Calculated properties

FeGeOS in P212121 | HSE06 | computed Eg (direct) 2.36 eV